Calculated properties

crystal	space group	system	functional	remark	result
orthorhombic Pbcn HfO$_{2}$	-	in-plane cell vectors of the polar phase's (111) plane scaled by +3% biaxial strain, own orientation of lowest energy	DFT-PBEsol	not checked against measurements	shortest pseudocubic lattice parameter 5.003 Å; median of the three pseudocubic lattice parameters 5.201 Å; long-axis lattice parameter of the pseudocubic cell 5.572 Å
β-trisilicon tetranitride	-	Se-on-N substitution (Se$_{N}$), most stable geometry for each charge state	DFT-HSE06	a doubtful state; a charge isn't stable at this strain; not checked against measurements	formation enthalpy change of the defect in charge state -1 with -2% equibiaxial strain in the (001) plane, Fermi energy at the valence-band edge 881 meV
appearance of F⁺ from gaseous MoHF$_{2}$ under electron impact (co-products: MoHF + 2 e⁻)	-	-	ωB97M-V//ωB97X-D3(BJ)	not checked against measurements	thermodynamic energy threshold E$_{thr}$ at 0 K 22.80 eV
AlN(0001), with OH on three in four of the top Al atoms and H2O on the rest	-	-	HSE06 ΔSCF on r2SCAN+rVV10 geometries	its lab check passed, but had no case like this; the slab has an unscreened polarization field; the surface is metastable, as it has a lower form	N 1s binding energy (interior line, about 5 Å deep, referenced to the vacuum level, calibrated to one measured line) 401.89 eV
rutile GeO2	P42/mnm	Ga on Ge's site, charge -1	DFT-r2SCAN	-	q$_{Bader}$(O) averaged over 4 atoms 1.9 Å from the defect center -1.30 e; q$_{Bader}$(O) averaged over 2 atoms 2.0 Å from the defect center -1.29 e; q$_{Bader}$(Ge) averaged over 2 atoms 2.9 Å from the defect center 2.59 e; q$_{Bader}$(O) averaged over 4 atoms 3.3 Å from the defect center -1.29 e; q$_{Bader}$(Ge) averaged over 3 atoms 3.4 Å from the defect center 2.58 e
reaction Al(C2H5)3(g) + 1/4 [CuCl]4(g) → Cu(s) + Al(C2H5)2Cl(g) + 1/2 C2H4(g) + 1/2 C2H6(g)	-	-	RPBE//rev-vdW-DF2	this method missed its lab check, putting depositions too far uphill	electronic energy of reaction -1.12 eV; reaction free energy at 200 °C with each gas at 1 bar -1.56 eV; reaction free energy at 300 °C with each gas at 1 bar -1.65 eV; reaction free energy at 400 °C with each gas at 1 bar -1.74 eV
a-SiO$_{2}$ (4.1 OH/nm²)	-	Mo(CO)6 adsorbed on a full inhibitor layer of 1,3-dimethylimidazol-2-ylidene (bound by IMe + H* → C5H9N2*; 0.7 per nm²), cell footprint 1.45 nm²	transition-state theory on HSE06-D3(BJ)//r2SCAN+rVV10	not checked against measurements; one patch of a glass that a learned potential made; the slab has a lower form; with estimated vibrations	activation energy for molecular desorption from the Arrhenius equation at 250 °C 0.55 eV; log10 k$_{des}$ (k$_{des}$ in s⁻¹) for desorption of the intact molecule at 150 °C 9.8; log10 k$_{des}$ (k$_{des}$ in s⁻¹) for desorption of the intact molecule at 250 °C 11.1; log10 k$_{des}$ (k$_{des}$ in s⁻¹) for desorption of the intact molecule at 350 °C 12.0
Cl$_{2}$ on a (2×2)-O overlayer at hcp hollows on Ru(0001), θ_O = 1/4 ML	-	non-dissociative adsorption, θ = 0.99 nm⁻²	r2SCAN+rVV10	not checked against measurements; a lower site may have been missed; at best metastable, as a reacted form is lower in r2SCAN+rVV10	ΔE$_{ads}$ (negative means binding) -0.26 eV
amorphous In-Ga-Zn-O (In:Ga:Zn = 4:2:3)	-	O atom (of a hydroxyl; neighbours Zn at 1.89 Å (which has 4 O), Zn at 1.93 Å (4 O); H at 0.977 Å; 0.98 Å from the defect) at interstitial H (charge +1; as a hydroxyl; nearest metals Zn at 2.4 Å, Zn at 2.5 Å, Zn at 2.6 Å, In at 2.8 Å and In at 3.6 Å)	LAK ΔSCF on r2SCAN geometries	a learned potential made the glass; includes a lasting rearrangement of the glass; without the cell's charged background, about 0.2 eV higher per unit of positive charge	O 1s binding energy relative to the average for oxygen in the defect-free film 1.07 eV
Mg-Zr co-doped wurtzite AlN with 8.33% Mg and 8.33% Zr on the cation sites	-	(0001) film, ε$_{xx}$ = ε$_{yy}$ = 0%, single SQS cell (Al$_{40}$Mg$_{4}$Zr$_{4}$N$_{48}$)	r2SCAN+rVV10	-	mean net Bader charge of Al 2.50 e; mean net Bader charge of Mg 1.69 e; mean net Bader charge of Zr 2.29 e; mean net Bader charge of N -2.41 e
PPd$_{5}$Tl	P4/mmm, #123	r2SCAN-optimized geometry	r2SCAN + spin-orbit coupling + Boltzmann transport with a constant mean free path	the same calculation in r2SCAN missed its lab check; the mean Hall coefficient's sign depends on the scattering that is assumed	weak-field ordinary Hall coefficient at 295 K with the magnetic field along the a axis -3.76 ×10⁻¹⁰ m³/C; ordinary Hall resistivity per unit field ρ$_{H}$/B at 295 K for weak B along c (negative for electron-like conduction) 4.97 ×10⁻¹⁰ m³/C; directional mean of the ordinary Hall coefficient for ω$_{cτ}$ ≪ 1 at 295 K (R$_{H}$ < 0 for electrons) -0.850 ×10⁻¹⁰ m³/C
F on O's site in amorphous In-Ga-Zn oxide (In:Ga:Zn = 3:1:1)	-	at an O site originally bonded to In at 2.06 Å, In at 2.06 Å, In at 2.17 Å	DFT-r2SCAN	a learned potential made the glass; not checked against measurements; one site in one model; in a larger cell the conduction band may take its electrons	E$_{c}$ − ε(-/+) -0.53 eV